Relaxed structures from a DFT study of an O vacancy near the interface of amorphous SiO2 on β-Ga2O3(-201)

They can include metastable forms and reference structures, such as a clean host or a free molecule. Learned potentials proposed many of the starting structures, and made any amorphous part.

A reaction's end (Ga60H2O155Si33, charge +2), relaxed in HSE06:
250
Lattice="10.5862 0 0 0.3246 10.5813 0 0 0 27.0751" pbc="T T T"
Ga 4.093 6.827 0.29
Ga 7.985 0.6 0.353
Ga 10.245 2.906 0.646
Ga 1.74 4.771 0.691
O 9.758 1.129 0.85
O 3.49 5.175 0.861
O 5.802 7.179 0.92
O 8.038 9.409 0.903
O 1.402 3.042 1.135
O 8.969 6.552 1.061
O 2.059 0.331 1.216
Ga 6.368 8.843 1.298
O 10.757 8.894 1.274
O 6.935 1.637 1.416
O 3.032 7.994 1.394
O 4.097 2.39 1.491
O 6.274 4.489 1.482
O 5.129 10.111 1.539
O 9.06 3.865 1.605
O 0.83 5.969 1.73
Ga 4.535 4.098 2.215
Ga 0.13 0.089 2.267
Ga 5.303 1.221 2.321
Ga 7.421 3.239 2.29
Ga 6.555 6.118 2.345
Ga 9.022 8.463 2.268
Ga 2.454 2.102 2.404
Ga 1.478 7.551 2.423
Ga 3.505 9.615 2.4
Ga 9.677 5.47 2.538
O 7.177 8.02 2.98
O 0.763 1.525 3.32
O 1.69 9.312 3.339
O 9.508 10.059 3.268
O 2.955 3.686 3.415
O 5.059 5.689 3.414
O 10.013 7.294 3.433
O 3.451 0.747 3.459
O 5.763 2.882 3.457
O 7.938 5.347 3.463
O 6.329 0.129 3.663
O 8.499 2.297 3.682
O 4.495 8.56 3.705
O 10.68 4.399 3.782
O 2.284 6.56 3.835
Ga 8.01 0.613 4.142
Ga 10.205 2.687 4.188
Ga 1.817 4.83 4.228
Ga 6.161 9.063 4.235
Ga 4.019 6.887 4.264
Ga 1.542 9.405 5.215
Ga 3.385 0.938 5.287
Ga 5.567 3.085 5.251
Ga 7.761 5.209 5.284
Ga 9.931 7.299 5.282
O 5.055 1.42 5.882
O 7.248 3.554 5.888
O 9.427 5.654 5.943
O 0.995 7.785 5.911
O 3.195 9.852 5.882
O 7.879 0.693 6.047
O 0.061 0.005 6.057
O 2.24 2.138 6.095
O 10.072 2.783 6.082
O 4.419 4.25 6.101
O 1.652 4.921 6.117
O 6.583 6.389 6.066
O 3.846 7.037 6.128
O 8.742 8.478 6.056
O 6.019 9.159 6.08
Ga 8.283 2.434 7.042
Ga 9.393 10.027 7.016
Ga 6.079 0.36 7.066
Ga 0.691 1.552 7.07
Ga 2.872 3.668 7.105
Ga 10.495 4.537 7.103
Ga 5.032 5.784 7.091
Ga 2.063 6.666 7.088
Ga 7.191 7.902 7.082
Ga 4.224 8.8 7.115
O 9.46 1.184 8.11
O 3.243 5.425 8.129
O 5.456 7.565 8.117
O 2.667 8.201 8.131
O 7.604 9.669 8.079
O 4.87 10.347 8.139
O 6.747 1.861 8.159
O 1.074 3.315 8.166
O 8.943 3.911 8.172
O 0.503 6.091 8.172
O 1.68 0.503 8.35
O 6.056 4.728 8.342
O 3.88 2.62 8.388
O 8.199 6.834 8.39
O 10.332 9.011 8.387
Ga 7.758 5.11 8.845
Ga 9.909 7.292 8.846
Ga 1.493 9.402 8.833
Ga 5.567 3.056 8.934
Ga 3.369 0.944 8.954
Ga 7.254 9.83 9.842
Ga 9.301 1.471 9.9
Ga 0.944 3.426 10.026
Ga 3.062 5.554 9.964
Ga 5.261 7.666 9.954
O 4.753 5.999 10.489
O 0.368 1.784 10.595
O 2.591 3.913 10.636
O 6.971 8.148 10.557
O 8.982 10.347 10.624
O 7.642 5.137 10.742
O 4.196 8.932 10.675
O 1.305 9.439 10.693
O 5.952 0.386 10.818
O 3.135 1.155 10.784
O 5.508 3.252 10.808
O 1.957 6.791 10.796
O 9.734 7.4 10.762
O 10.326 4.568 10.956
O 8.165 2.378 11.051
H 8.302 0.143 11.46
Ga 7.91 6.842 11.5
Ga 0.442 6.161 11.737
Ga 2.727 8.372 11.708
Ga 10.325 9.112 11.665
Ga 5.652 4.912 11.774
Ga 1.476 0.716 11.882
Ga 6.43 1.905 11.919
Ga 8.749 3.968 11.908
Ga 4.647 10.485 11.949
Ga 3.548 2.796 11.986
H 8.723 8.853 12.494
O 6.349 6.432 12.61
O 10.371 0.136 12.658
O 2.927 10.002 12.667
O 4.794 1.594 12.774
O 1.93 2.299 12.917
O 4.173 4.41 12.853
O 8.98 6.034 12.899
O 0.598 7.859 12.889
O 1.4 5.169 13.031
O 3.621 7.277 12.996
O 6.998 3.663 13.122
O 5.709 9.354 13.124
O 7.593 0.659 13.171
O 9.7 3.011 13.337
Ga 7.475 9.466 13.419
Ga 9.277 1.25 13.572
Ga 3.082 5.677 13.613
Ga 0.855 3.538 13.722
Ga 5.349 7.626 13.661
Si 8.447 6.561 14.396
O 7.479 7.875 14.383
Si 0.55 7.87 14.528
Si 6.979 3.87 14.775
O 0.839 9.384 14.975
O 7.807 5.244 15.1
O 1.674 6.858 15.072
O 9.779 7.189 15.095
O 7.651 2.52 15.425
O 0.761 4.179 15.431
O 4.907 7.236 15.365
O 9.349 0.577 15.485
O 5.515 3.982 15.464
O 3.159 5.165 15.629
Si 1.519 5.478 15.96
Si 0.555 10.483 16.112
O 1.221 1.158 16.281
Si 8.106 1.316 16.394
O 3.268 2.816 16.408
Si 4.21 4.116 16.397
Si 4.913 8.031 16.733
O 6.943 0.309 16.845
O 3.962 9.37 16.79
O 6.447 8.473 17.091
Si 2.187 2.023 17.308
O 0.961 5.915 17.371
O 0.432 9.642 17.449
O 8.941 1.764 17.665
O 4.524 4.599 17.904
O 4.301 7.153 17.961
Si 6.806 9.763 17.986
O 3.114 1.061 18.174
O 8.085 4.136 18.174
Si 3.855 10.104 18.247
O 1.345 2.943 18.332
O 9.164 6.401 18.703
Si 4.897 5.924 18.813
O 6.497 6.137 18.821
Si 0.194 6.266 18.761
O 5.41 10.102 18.78
Si 8.467 2.735 18.87
Si 0.992 9.236 18.935
O 8.042 9.521 18.999
Si 7.913 5.454 19.111
O 2.585 9.47 19.057
O 0.762 7.68 19.234
O 7.113 2.149 19.533
Si 0.659 3.449 19.732
O 0.586 5.061 19.738
O 9.75 2.834 19.827
O 10.567 10.103 19.859
O 4.302 5.908 20.309
Si 9.018 9.783 20.285
O 7.921 4.939 20.636
Si 6.937 1.535 21.042
O 8.091 0.425 21.119
O 1.43 3.041 21.056
O 5.477 0.88 21.242
O 9.12 8.534 21.301
O 3.313 10.275 21.714
Si 4.393 5.592 21.924
Si 7.298 4.339 22.016
O 7.315 2.722 22.058
O 5.74 4.728 22.124
Si 4.142 0.801 22.159
O 3.552 2.283 22.199
Si 2.353 3.328 22.35
O 3.04 4.787 22.32
O 0.891 8.783 22.534
Si 9.835 8.636 22.766
Si 2.167 9.775 22.816
O 4.514 6.87 22.911
O 8.258 4.904 23.171
O 1.197 0.585 23.288
O 9.283 9.979 23.498
O 9.325 7.322 23.561
O 4.588 0.471 23.672
O 1.469 3.094 23.712
O 3.064 9.189 24.018
Si 8.262 6.213 24.121
O 6.729 6.64 24.23
Si 0.917 1.718 24.378
Si 5.215 7.163 24.378
Si 4.404 9.883 24.643
O 9.924 1.594 24.716
O 5.51 8.738 24.69
Si 8.996 0.24 24.875
O 7.677 0.726 25.64
O 8.7 5.807 25.606
O 4.283 6.634 25.573
O 1.649 1.423 25.81
O 9.921 9.713 25.921
O 4.069 10.483 26.112
O 0.223 7.232 26.32
O 1.799 9.367 26.336
Si 2.247 0.169 26.655
O 10.687 4.643 26.729
Si 0.363 8.784 26.694
Si 9.768 6.05 26.763

A reaction's end (Ga60H2O155Si33, charge +2), relaxed in HSE06:
250
Lattice="10.5862 0 0 0.3246 10.5813 0 0 0 27.0751" pbc="T T T"
Ga 4.086 6.833 0.313
Ga 7.976 0.599 0.364
Ga 10.244 2.898 0.66
Ga 1.735 4.769 0.702
O 9.758 1.117 0.845
O 3.486 5.174 0.869
O 5.8 7.177 0.939
O 8.033 9.407 0.917
O 1.405 3.036 1.138
O 8.958 6.526 1.056
O 2.059 0.329 1.228
Ga 6.364 8.841 1.327
O 10.734 8.899 1.276
O 6.934 1.633 1.435
O 3.025 7.998 1.411
O 4.1 2.387 1.512
O 6.276 4.48 1.502
O 9.063 3.848 1.631
O 5.127 10.112 1.557
O 0.827 5.965 1.743
Ga 4.534 4.098 2.233
Ga 0.126 0.088 2.277
Ga 5.303 1.219 2.348
Ga 7.421 3.231 2.316
Ga 9.017 8.477 2.294
Ga 2.454 2.102 2.42
Ga 6.559 6.111 2.36
Ga 1.472 7.548 2.438
Ga 3.504 9.616 2.42
Ga 9.674 5.466 2.545
O 7.178 8.019 3
O 0.759 1.528 3.325
O 1.684 9.313 3.347
O 9.507 10.066 3.289
O 2.952 3.689 3.423
O 5.059 5.687 3.423
O 10.011 7.296 3.442
O 3.453 0.747 3.483
O 5.766 2.874 3.485
O 7.94 5.343 3.482
O 6.334 0.121 3.687
O 8.497 2.291 3.709
O 4.5 8.558 3.72
O 10.679 4.399 3.797
O 2.287 6.557 3.844
Ga 8.01 0.61 4.183
Ga 10.204 2.687 4.207
Ga 1.817 4.83 4.243
Ga 4.021 6.883 4.276
Ga 6.163 9.058 4.265
Ga 1.542 9.406 5.227
Ga 3.402 0.93 5.316
Ga 5.588 3.066 5.284
Ga 7.772 5.203 5.308
Ga 9.933 7.303 5.299
O 5.074 1.405 5.922
O 7.265 3.547 5.922
O 1.009 7.777 5.914
O 3.198 9.843 5.896
O 9.44 5.655 5.96
O 0.066 0.008 6.073
O 7.883 0.693 6.087
O 2.258 2.137 6.115
O 10.082 2.783 6.103
O 4.439 4.236 6.125
O 1.668 4.915 6.131
O 6.599 6.384 6.096
O 3.862 7.022 6.137
O 8.739 8.48 6.072
O 6.017 9.149 6.11
Ga 9.391 10.027 7.046
Ga 6.084 0.35 7.14
Ga 0.699 1.557 7.084
Ga 8.296 2.429 7.092
Ga 2.889 3.663 7.127
Ga 10.507 4.535 7.119
Ga 5.047 5.776 7.11
Ga 2.079 6.654 7.096
Ga 7.199 7.907 7.119
Ga 4.245 8.792 7.124
O 9.472 1.181 8.145
O 3.261 5.413 8.15
O 5.465 7.55 8.145
O 2.705 8.18 8.136
O 7.595 9.661 8.131
O 6.765 1.859 8.216
O 1.084 3.313 8.184
O 8.956 3.917 8.195
O 0.522 6.08 8.186
O 4.851 10.344 8.162
O 10.382 8.971 8.337
O 1.689 0.516 8.362
O 3.894 2.623 8.427
O 6.067 4.724 8.376
O 8.212 6.83 8.416
Ga 1.528 9.395 8.78
Ga 7.77 5.11 8.862
Ga 9.926 7.282 8.854
Ga 3.374 0.949 8.989
Ga 5.581 3.056 8.974
Ga 9.345 1.262 9.972
Ga 0.924 3.425 10.04
Ga 3.092 5.53 9.988
Ga 5.3 7.644 9.981
Ga 7.388 9.81 9.957
O 4.787 5.968 10.524
O 9.104 10.183 10.546
O 0.377 1.781 10.636
O 7 8.115 10.594
O 1.408 9.421 10.637
O 2.586 3.895 10.656
O 3.156 1.153 10.823
O 7.662 5.103 10.78
O 1.984 6.773 10.809
O 9.751 7.393 10.771
O 4.284 8.9 10.787
O 5.97 0.318 10.904
O 5.598 3.217 10.853
O 10.318 4.579 10.973
O 8.281 2.182 11.338
Ga 7.905 6.825 11.53
Ga 10.383 9.151 11.501
Ga 0.459 6.174 11.747
Ga 2.739 8.366 11.705
Ga 5.678 4.886 11.842
Ga 1.5 0.719 11.917
Ga 6.403 1.816 11.97
Ga 3.527 2.793 12.021
Ga 8.754 3.996 11.956
Ga 4.658 10.464 12.029
H 8.458 9.274 12.353
O 10.377 0.104 12.617
O 6.347 6.457 12.648
O 2.917 9.99 12.687
O 4.771 1.6 12.831
O 4.165 4.402 12.873
O 0.571 7.897 12.856
H 8.691 8.768 12.857
Ga 9.125 1.319 13.035
O 1.926 2.294 12.959
O 1.392 5.156 13.043
O 8.965 6.139 12.953
O 3.613 7.278 13.006
O 7.013 3.759 13.164
O 9.686 3.05 13.351
O 7.473 0.684 13.484
O 5.577 9.475 13.48
Ga 3.072 5.679 13.621
Ga 5.338 7.655 13.644
Ga 0.837 3.525 13.755
Si 8.444 6.68 14.449
O 7.51 8.022 14.411
Ga 7.078 9.854 14.425
Si 0.572 7.923 14.497
Si 7.005 3.967 14.814
O 0.934 9.417 14.932
O 1.66 6.859 15.036
O 9.793 7.298 15.122
O 7.802 5.361 15.153
O 4.912 7.155 15.343
O 9.441 0.596 15.522
O 7.674 2.631 15.484
O 5.525 4.047 15.477
O 0.743 4.187 15.454
O 3.14 5.178 15.647
Si 1.499 5.498 15.951
Si 0.603 10.504 16.071
Si 8.16 1.31 16.242
O 1.285 1.165 16.28
O 6.988 0.076 16.362
O 3.304 2.829 16.414
Si 4.215 4.148 16.403
Si 4.888 7.962 16.697
O 3.999 9.343 16.726
O 6.453 8.382 17.006
Si 2.223 2.027 17.306
O 0.942 5.954 17.356
O 0.529 9.613 17.395
O 8.615 1.607 17.725
Si 6.86 9.7 17.819
O 4.526 4.611 17.918
O 4.295 7.153 17.968
O 8.054 4.153 18.132
O 3.168 1.057 18.154
Si 3.903 10.102 18.175
O 1.366 2.921 18.342
O 5.509 10.152 18.61
O 9.148 6.415 18.712
Si 8.334 2.735 18.847
Si 4.891 5.925 18.832
Si 10.768 6.277 18.754
O 8.124 9.569 18.799
O 6.489 6.156 18.857
Si 1.052 9.224 18.887
O 2.658 9.445 19.008
Si 7.906 5.45 19.109
O 0.78 7.679 19.237
O 6.958 2.291 19.576
O 9.692 2.796 19.708
Si 0.599 3.425 19.699
O 0.542 5.04 19.702
O 10.613 10.114 19.786
Si 9.047 9.825 20.158
O 4.274 5.918 20.315
O 7.92 4.891 20.621
O 8.076 0.476 20.939
Si 6.881 1.547 21.029
O 1.306 3.035 21.067
O 9.083 8.601 21.213
O 5.458 0.819 21.261
O 3.275 10.23 21.697
Si 4.364 5.562 21.921
Si 7.28 4.309 22.009
Si 4.087 0.775 22.136
O 3.491 2.253 22.082
O 7.291 2.688 22.092
O 5.72 4.702 22.094
Si 2.3 3.3 22.314
O 3.009 4.75 22.287
O 0.83 8.791 22.501
Si 9.767 8.672 22.703
Si 2.122 9.754 22.803
O 4.477 6.826 22.922
O 8.228 4.904 23.157
O 1.177 0.573 23.277
O 9.241 7.353 23.478
O 9.221 10.013 23.452
O 4.479 0.501 23.675
O 1.471 3.068 23.707
O 3.01 9.163 24.011
Si 8.232 6.222 24.096
O 6.695 6.62 24.247
Si 0.91 1.698 24.381
Si 5.186 7.16 24.375
O 5.482 8.747 24.608
Si 4.352 9.869 24.626
O 9.917 1.574 24.72
Si 8.973 0.229 24.863
O 7.668 0.717 25.649
O 8.72 5.829 25.568
O 4.263 6.673 25.592
O 1.652 1.407 25.807
O 9.899 9.67 25.872
O 4.053 10.437 26.115
O 0.225 7.22 26.334
O 1.773 9.368 26.35
Si 2.238 0.156 26.667
O 10.675 4.632 26.738
Si 0.339 8.777 26.695
Si 9.759 6.041 26.758
